Computed values

Si₂CN₄ [Aea2], Re dopant on a Si site by DD-RSH-CAM → nearest-neighbour Re–N distance, charge state 0 1.87 Å, Δr(Re) from the lattice site, q = 0 0.23 Å, nearest-neighbour Re–N distance, charge state -1 1.92 Å, Δr(Re) from the lattice site, q = -1 0.27 Å, nearest-neighbour Re–N distance, charge state -3 1.62 Å, Δr(Re) from the lattice site, q = -3 1.37 Å